Q: What does PBEsol+DMFT at 600 K with a fixed double counting, paramagnetic give for Mn2TiSi (Fm-3m) (double counting: fixed, bands: pbesol, kelvin: 600)?
A: The paramagnetic DMFT band gap is 0.0 eV, the m*/m_band (DMFT) is 1.94, the coefficient of the T-linear electronic heat capacity per formula unit in DMFT is 26.3 mJ/(mol K²), the DMFT long-time local moment along one axis in the paramagnetic state, maximum over sites is 0.84 μ_B and the maximum DMFT instantaneous local moment √⟨m_z²⟩ is 2.06 μ_B.

Q: What does PBEsol+DMFT at 600 K with a fixed double counting, paramagnetic give for Ca4Y2Mn3Al9 (P-3m1) (double counting: fixed, bands: pbesol, kelvin: 600)?
A: The paramagnetic DMFT band gap is 0.0 eV, the DMFT long-time local moment along one axis in the paramagnetic state, maximum over sites is 3.55 μ_B and the maximum DMFT instantaneous local moment √⟨m_z²⟩ is 3.68 μ_B.

Task: estimate the PBEsol+DMFT at 600 K, paramagnetic result for Cu4PdAl5O10 (R-3m) (double counting: following, bands: pbesol, kelvin: 600).
Answer: paramagnetic DMFT band gap 0.0 eV, m*/m_band (DMFT) 1.06, coefficient of the T-linear electronic heat capacity per formula unit in DMFT 25.0 mJ/(mol K²), DMFT long-time local moment along one axis in the paramagnetic state, maximum over sites 0.22 μ_B and maximum DMFT instantaneous local moment √⟨m_z²⟩ 0.74 μ_B

Q: What does PBEsol+DMFT at 600 K with U = 6 eV and a fixed double counting, paramagnetic give for BaTi2Bi2 (I4/mmm) (u: 6.0, double counting: fixed, bands: pbesol, kelvin: 600)?
A: The paramagnetic DMFT band gap is 0.0 eV, the m*/m_band (DMFT) is 2.04, the coefficient of the T-linear electronic heat capacity per formula unit in DMFT is 36.8 mJ/(mol K²), the DMFT long-time local moment along one axis in the paramagnetic state, maximum over sites is 0.89 μ_B and the maximum DMFT instantaneous local moment √⟨m_z²⟩ is 1.87 μ_B.

Task: estimate the PBEsol+DMFT at 600 K with a fixed double counting, paramagnetic result for CoNb4SiTe4 (Ibam) (double counting: fixed, bands: pbesol, kelvin: 600).
Answer: paramagnetic DMFT band gap 0.0 eV, m*/m_band (DMFT) 1.69, coefficient of the T-linear electronic heat capacity per formula unit in DMFT 15.9 mJ/(mol K²), DMFT long-time local moment along one axis in the paramagnetic state, maximum over sites 0.72 μ_B and maximum DMFT instantaneous local moment √⟨m_z²⟩ 1.73 μ_B

Task: estimate the PBEsol+DMFT at 600 K, paramagnetic result for KSrRhNbO6 (Fddd) (double counting: following, bands: pbesol, kelvin: 600).
Answer: paramagnetic DMFT band gap 0.0 eV, m*/m_band (DMFT) 1.63, coefficient of the T-linear electronic heat capacity per formula unit in DMFT 27.6 mJ/(mol K²), DMFT long-time local moment along one axis in the paramagnetic state, maximum over sites 0.51 μ_B and maximum DMFT instantaneous local moment √⟨m_z²⟩ 1.37 μ_B

Q: What does PBEsol+DMFT at 600 K with a fixed double counting, paramagnetic give for FeAlSi (P4/nmm) (double counting: fixed, bands: pbesol, kelvin: 600)?
A: The paramagnetic DMFT band gap is 0.0 eV, the m*/m_band (DMFT) is 1.24, the coefficient of the T-linear electronic heat capacity per formula unit in DMFT is 4.5 mJ/(mol K²), the DMFT long-time local moment along one axis in the paramagnetic state, maximum over sites is 0.19 μ_B and the maximum DMFT instantaneous local moment √⟨m_z²⟩ is 1.60 μ_B.

Task: estimate the r2SCAN+DMFT at 600 K with a fixed double counting, paramagnetic result for Mn2Ir2Al (I4/mmm) (double counting: fixed, kelvin: 600).
Answer: paramagnetic DMFT band gap 0.0 eV and maximum DMFT instantaneous local moment √⟨m_z²⟩ 3.71 μ_B

Task: estimate the PBEsol+DMFT at 600 K with a fixed double counting, paramagnetic result for Na3Y2TiSe6 (P-3m1) (double counting: fixed, bands: pbesol, kelvin: 600).
Answer: paramagnetic DMFT band gap 0.0 eV, m*/m_band (DMFT) 2.73, coefficient of the T-linear electronic heat capacity per formula unit in DMFT 51.3 mJ/(mol K²), DMFT long-time local moment along one axis in the paramagnetic state, maximum over sites 0.96 μ_B and maximum DMFT instantaneous local moment √⟨m_z²⟩ 1.57 μ_B

Task: estimate the r2SCAN+DMFT at 600 K with a fixed double counting, paramagnetic result for Mn2MoGe (Fm-3m) (double counting: fixed, bands: r2scan, kelvin: 600).
Answer: paramagnetic DMFT band gap 0.0 eV, m*/m_band (DMFT) 1.23, coefficient of the T-linear electronic heat capacity per formula unit in DMFT 2.9 mJ/(mol K²), DMFT long-time local moment along one axis in the paramagnetic state, maximum over sites 0.11 μ_B and maximum DMFT instantaneous local moment √⟨m_z²⟩ 1.80 μ_B

Q: What does r2SCAN+DMFT at 600 K with a fixed double counting, paramagnetic give for MoMn2 (P63/mmc) (double counting: fixed, bands: r2scan, kelvin: 600)?
A: The paramagnetic DMFT band gap is 0.0 eV, the DMFT long-time local moment along one axis in the paramagnetic state, maximum over sites is 0.56 μ_B and the maximum DMFT instantaneous local moment √⟨m_z²⟩ is 2.12 μ_B.

Q: What does r2SCAN+DMFT at 600 K, paramagnetic give for Cr2GaN (P63/mmc) (double counting: following, bands: r2scan, kelvin: 600)?
A: The paramagnetic DMFT band gap is 0.0 eV, the local magnetic moment at long times in dynamical mean-field theory is 1.85 μ_B and the equal-time local moment from DMFT is 2.61 μ_B.

Task: estimate the r2SCAN+DMFT at 600 K with a fixed double counting, paramagnetic result for Co7Ge (Cmcm) (double counting: fixed, bands: r2scan, kelvin: 600).
Answer: paramagnetic DMFT band gap 0.0 eV, DMFT long-time local moment along one axis in the paramagnetic state, maximum over sites 0.86 μ_B and maximum DMFT instantaneous local moment √⟨m_z²⟩ 1.59 μ_B

Q: What does PBEsol+DMFT at 600 K, paramagnetic give for Li3MgTi6V2N12 (P-1) (double counting: following, bands: pbesol, kelvin: 600)?
A: The paramagnetic DMFT band gap is 0.0 eV.

Q: What does PBEsol+DMFT at 600 K with a fixed double counting, paramagnetic give for Y5Fe4CoB5 (P4/n) (double counting: fixed, bands: pbesol, kelvin: 600)?
A: The paramagnetic DMFT band gap is 0.0 eV, the m*/m_band (DMFT) is 1.51, the coefficient of the T-linear electronic heat capacity per formula unit in DMFT is 62.5 mJ/(mol K²), the DMFT long-time local moment along one axis in the paramagnetic state, maximum over sites is 0.68 μ_B and the maximum DMFT instantaneous local moment √⟨m_z²⟩ is 1.86 μ_B.

Task: estimate the PBEsol+DMFT at 600 K with a fixed double counting, paramagnetic result for V3GeH (P42/mmc) (double counting: fixed, bands: pbesol, kelvin: 600).
Answer: paramagnetic DMFT band gap 0.0 eV, m*/m_band (DMFT) 1.26, coefficient of the T-linear electronic heat capacity per formula unit in DMFT 4.4 mJ/(mol K²), DMFT long-time local moment along one axis in the paramagnetic state, maximum over sites 0.17 μ_B and maximum DMFT instantaneous local moment √⟨m_z²⟩ 1.87 μ_B